Calculated properties

With r2SCAN meta-GGA, we obtain for a Ga atom (bonded to 4 O; 3.68 Å from the defect) at an O vacancy (charge +2; the missing O was bonded to 2 In and 1 Ga; nearest metals In at 2.3 Å, Ga at 2.9 Å, In at 3.0 Å, Ga at 3.7 Å and Ga at 3.8 Å) in amorphous InGaZnO4 (remark: not checked against measurements; a learned potential made the glass; without the cell's charged background, about 0.2 eV higher per unit of positive charge; with the core hole its sign may differ) an initial-state Ga 1s binding energy relative to the average for gallium in the defect-free film of 0.13 eV and an initial-state gallium 1s core-electron binding energy minus that of the same atom without the defect of 0.05 eV. Calculations on a Ga atom (neighbours O at 1.81, 1.86, 1.87 and 1.89 Å; nearest metal Ga at 2.98 Å) in a-InGaZnO (In:Ga:Zn = 2:1:1) (non-defective cell, melt-quench realization 4) with r2SCAN meta-GGA (remark: not checked against measurements; a learned potential made the glass) yield an initial-state Ga 1s binding energy relative to the average for gallium in the defect-free film of -0.10 eV. Calculations on a Ga atom (neighbours O at 1.83, 1.84, 1.86 and 1.87 Å; nearest metal Zn at 2.84 Å) in amorphous In-Ga-Zn oxide (In:Ga:Zn = 2:1:3) (defect-free, quenched sample 2) with r2SCAN meta-GGA (remark: not checked against measurements; a learned potential made the glass) yield an initial-state Ga 1s binding energy relative to the average for gallium in the defect-free film of 0.15 eV. With r2SCAN meta-GGA, we obtain for a Ga atom (bonded to 4 O; 3.45 Å from the defect) at interstitial H (charge -1; as a hydroxyl; nearest metals Ga at 2.5 Å, In at 2.5 Å, Ga at 2.5 Å, Ga at 2.8 Å and In at 2.9 Å) in amorphous In-Ga oxide (In:Ga = 1:5) (remark: not checked against measurements; a learned potential made the glass; metals trap two of the electrons, and in HSE06 such forms are almost never as stable as charge +1; without the cell's charged background, about 0.2 eV higher per unit of positive charge; with the core hole its sign may differ) an initial-state Ga 1s binding energy relative to the average for gallium in the defect-free film of -0.20 eV and an initial-state gallium 1s core-electron binding energy minus that of the same atom without the defect of -0.08 eV. Calculations on a Ga atom (neighbours O at 1.84, 1.87 and 1.93 Å; H at 1.55 Å; nearest metal Zn at 3.15 Å; 1.55 Å from the defect) at an O vacancy holding one H (charge -1; as H on metal; the missing O was bonded to 2 Ga and 2 Zn; nearest metals Ga at 1.8 Å, Zn at 2.6 Å, Zn at 2.8 Å, Zn at 3.3 Å and Zn at 3.4 Å) in a-GaZnO (Ga:Zn = 1:2) with r2SCAN meta-GGA (remark: not checked against measurements; a learned potential made the glass; metals trap two of the electrons, and in HSE06 such forms are almost never as stable as charge +1; includes a lasting rearrangement of the glass; without the cell's charged background, about 0.2 eV higher per unit of positive charge; with the core hole its sign may differ) yield an initial-state Ga 1s binding energy relative to the average for gallium in the defect-free film of 0.15 eV and an initial-state gallium 1s core-electron binding energy minus that of the same atom without the defect of -0.43 eV. With r2SCAN meta-GGA, we obtain for a Ga atom (bonded to 4 O; 3.46 Å from the defect) at an O vacancy holding two H (charge 0; as two H on metals; the missing O was bonded to 3 Ga; nearest metals Ga at 1.7 Å, Ga at 1.9 Å, Ga at 2.1 Å, Ga at 2.9 Å and Ga at 3.2 Å) in amorphous Ga2O3 (remark: not checked against measurements; a learned potential made the glass; with the core hole its sign may differ) an initial-state Ga 1s binding energy relative to the average for gallium in the defect-free film of 0.17 eV and an initial-state gallium 1s core-electron binding energy minus that of the same atom without the defect of -0.11 eV. Calculations on a Ga atom (bonded to 5 O; 3.07 Å from the defect) at interstitial H (charge +1; as a hydroxyl; nearest metals Ga at 2.5 Å, Ga at 2.5 Å, Zn at 2.6 Å, Zn at 2.9 Å and Ga at 3.1 Å) in amorphous Ga-Zn oxide (Ga:Zn = 5:1) with r2SCAN meta-GGA (remark: not checked against measurements; a learned potential made the glass; without the cell's charged background, about 0.2 eV higher per unit of positive charge; with the core hole its sign may differ) yield an initial-state Ga 1s binding energy relative to the average for gallium in the defect-free film of 0.37 eV and an initial-state gallium 1s core-electron binding energy minus that of the same atom without the defect of 0.07 eV. Calculations on a Ga atom (bonded to 4 O; 3.21 Å from the defect) at an O vacancy holding two H (charge +2; as one H on metal and a hydroxyl; the missing O was bonded to 2 Ga and 1 Zn; nearest metals Ga at 1.7 Å, Zn at 1.9 Å, Ga at 2.5 Å, Ga at 3.1 Å and In at 3.5 Å) in a-InGaZnO (In:Ga:Zn = 1:3:2) with r2SCAN meta-GGA (remark: not checked against measurements; a learned potential made the glass; without the cell's charged background, about 0.2 eV higher per unit of positive charge; with the core hole its sign may differ) yield an initial-state Ga 1s binding energy relative to the average for gallium in the defect-free film of -0.03 eV and an initial-state gallium 1s core-electron binding energy minus that of the same atom without the defect of 0.09 eV. With r2SCAN meta-GGA, we obtain for a Ga atom (bonded to 4 O; 3.63 Å from the defect) at an O vacancy (charge 0; the missing O was bonded to 1 In, 2 Ga and 1 Zn; nearest metals In at 1.4 Å, Ga at 1.8 Å, Zn at 2.5 Å, Ga at 2.5 Å and Ga at 3.5 Å) in a-InGaZnO (In:Ga:Zn = 1:2:1) (remark: not checked against measurements; a learned potential made the glass; with the core hole its sign may differ) an initial-state Ga 1s binding energy relative to the average for gallium in the defect-free film of 0.01 eV and an initial-state gallium 1s core-electron binding energy minus that of the same atom without the defect of 0.19 eV. With r2SCAN meta-GGA, we obtain for a Ga atom (bonded to 5 O; 3.74 Å from the defect) at interstitial H (charge -1; as a hydroxyl; nearest metals Zn at 2.5 Å, Ga at 2.5 Å, In at 2.7 Å, In at 2.8 Å and Ga at 3.0 Å) in amorphous In-Ga-Zn oxide (In:Ga:Zn = 3:2:1) (remark: not checked against measurements; a learned potential made the glass; metals trap two of the electrons, and in HSE06 such forms are almost never as stable as charge +1; without the cell's charged background, about 0.2 eV higher per unit of positive charge; with the core hole its sign may differ) an initial-state Ga 1s binding energy relative to the average for gallium in the defect-free film of 0.16 eV and an initial-state gallium 1s core-electron binding energy minus that of the same atom without the defect of -0.03 eV. With r2SCAN meta-GGA, we obtain for a Ga atom (bonded to 5 O; 3.43 Å from the defect) at an O vacancy holding one H (charge +1; as H on metal; the missing O was bonded to 3 In and 1 Zn; nearest metals In at 2.1 Å, In at 2.3 Å, Zn at 2.3 Å, In at 2.4 Å and Zn at 3.2 Å) in a-InGaZnO (In:Ga:Zn = 4:2:3) (remark: not checked against measurements; a learned potential made the glass; without the cell's charged background, about 0.2 eV higher per unit of positive charge; with the core hole its sign may differ) an initial-state Ga 1s binding energy relative to the average for gallium in the defect-free film of 0.45 eV and an initial-state gallium 1s core-electron binding energy minus that of the same atom without the defect of 0.27 eV. With r2SCAN meta-GGA, we obtain for a Ga atom (bonded to 5 O; 3.73 Å from the defect) at interstitial H (charge -1; as H on metal; nearest metals Zn at 1.6 Å, In at 2.0 Å, In at 3.3 Å, Ga at 3.4 Å and In at 3.6 Å) in a-InGaZnO (In:Ga:Zn = 2:2:1) (remark: not checked against measurements; a learned potential made the glass; usually not the lowest form at this charge; includes a lasting rearrangement of the glass; without the cell's charged background, about 0.2 eV higher per unit of positive charge; with the core hole its sign may differ) an initial-state Ga 1s binding energy relative to the average for gallium in the defect-free film of -0.30 eV and an initial-state gallium 1s core-electron binding energy minus that of the same atom without the defect of -0.11 eV. With r2SCAN meta-GGA, we obtain for a Ga atom (bonded to 5 O; to 4 O without the defect; 2.50 Å from the defect) at interstitial H (charge -1; as a hydroxyl; nearest metals Ga at 2.5 Å, In at 2.6 Å, Ga at 2.6 Å, In at 2.8 Å and Ga at 2.9 Å) in a-InGaO (In:Ga = 1:2) (remark: not checked against measurements; a learned potential made the glass; metals trap two of the electrons, and in HSE06 such forms are almost never as stable as charge +1; includes a lasting rearrangement of the glass; without the cell's charged background, about 0.2 eV higher per unit of positive charge; with the core hole its sign may differ) an initial-state Ga 1s binding energy relative to the average for gallium in the defect-free film of 0.15 eV and an initial-state gallium 1s core-electron binding energy minus that of the same atom without the defect of -0.18 eV. Calculations on a Ga atom (bonded to 4 O; 2.82 Å from the defect) at interstitial H (charge -1; as a hydroxyl; nearest metals Zn at 2.3 Å, Ga at 2.4 Å, Zn at 2.7 Å, In at 2.8 Å and Ga at 2.8 Å) in amorphous In-Ga-Zn oxide (In:Ga:Zn = 3:1:2) with r2SCAN meta-GGA (remark: not checked against measurements; a learned potential made the glass; it may ionize in a larger cell; metals trap two of the electrons, and in HSE06 such forms are almost never as stable as charge +1; includes a lasting rearrangement of the glass; without the cell's charged background, about 0.2 eV higher per unit of positive charge; with the core hole its sign may differ) yield an initial-state Ga 1s binding energy relative to the average for gallium in the defect-free film of 0.29 eV and an initial-state gallium 1s core-electron binding energy minus that of the same atom without the defect of 0.17 eV. With r2SCAN meta-GGA, we obtain for a Ga atom (bonded to 4 O; 3.77 Å from the defect) at an O vacancy (charge 0; the missing O was bonded to 1 In and 2 Ga; nearest metals Ga at 1.4 Å, Ga at 1.7 Å, In at 2.3 Å, Ga at 3.5 Å and Zn at 3.6 Å) in a-InGaZnO (In:Ga:Zn = 2:3:1) (remark: not checked against measurements; a learned potential made the glass; with the core hole its sign may differ) an initial-state Ga 1s binding energy relative to the average for gallium in the defect-free film of -0.54 eV and an initial-state gallium 1s core-electron binding energy minus that of the same atom without the defect of -0.08 eV. Calculations on a Ga atom (bonded to 4 O; 3.82 Å from the defect) at an O vacancy (charge 0; the missing O was bonded to 3 Ga; nearest metals Ga at 1.4 Å, Ga at 1.6 Å, Ga at 2.3 Å, Zn at 3.2 Å and Ga at 3.3 Å) in amorphous Ga-Zn oxide (Ga:Zn = 2:1) with r2SCAN meta-GGA (remark: not checked against measurements; a learned potential made the glass; with the core hole its sign may differ) yield an initial-state Ga 1s binding energy relative to the average for gallium in the defect-free film of 0.04 eV and an initial-state gallium 1s core-electron binding energy minus that of the same atom without the defect of -0.04 eV. Calculations on a Ga atom (bonded to 4 O; 3.92 Å from the defect) at interstitial H (charge +1; as a hydroxyl; nearest metals In at 2.7 Å, Ga at 2.7 Å, In at 2.7 Å, Ga at 2.8 Å and In at 2.9 Å) in a-InGaO (In:Ga = 1:1) with r2SCAN meta-GGA (remark: not checked against measurements; a learned potential made the glass; includes a lasting rearrangement of the glass; without the cell's charged background, about 0.2 eV higher per unit of positive charge; with the core hole its sign may differ) yield an initial-state Ga 1s binding energy relative to the average for gallium in the defect-free film of 0.38 eV and an initial-state gallium 1s core-electron binding energy minus that of the same atom without the defect of 0.31 eV. Calculations on a Ga atom (bonded to 4 O; 3.54 Å from the defect) at an O vacancy holding one H (charge -1; as H on metal; the missing O was bonded to 1 Ga and 3 Zn; nearest metals Ga at 1.7 Å, Zn at 2.0 Å, Zn at 2.7 Å, Zn at 3.1 Å and Zn at 3.2 Å) in amorphous In-Ga-Zn oxide (In:Ga:Zn = 1:3:6) with r2SCAN meta-GGA (remark: not checked against measurements; a learned potential made the glass; it may ionize in a larger cell; metals trap two of the electrons, and in HSE06 such forms are almost never as stable as charge +1; without the cell's charged background, about 0.2 eV higher per unit of positive charge; with the core hole its sign may differ) yield an initial-state Ga 1s binding energy relative to the average for gallium in the defect-free film of 0.62 eV and an initial-state gallium 1s core-electron binding energy minus that of the same atom without the defect of 0.03 eV. Calculations on a Ga atom (bonded to 4 O; 3.93 Å from the defect) at an O vacancy holding one H (charge -1; as H on metal; the missing O was bonded to 2 In and 2 Zn; nearest metals Zn at 2.0 Å, In at 2.1 Å, In at 2.3 Å, Zn at 2.4 Å and Ga at 2.7 Å) in a-InGaZnO (In:Ga:Zn = 2:1:2) with r2SCAN meta-GGA (remark: not checked against measurements; a learned potential made the glass; it may ionize in a larger cell; metals trap two of the electrons, and in HSE06 such forms are almost never as stable as charge +1; without the cell's charged background, about 0.2 eV higher per unit of positive charge; with the core hole its sign may differ) yield an initial-state Ga 1s binding energy relative to the average for gallium in the defect-free film of 0.09 eV and an initial-state gallium 1s core-electron binding energy minus that of the same atom without the defect of 0.17 eV.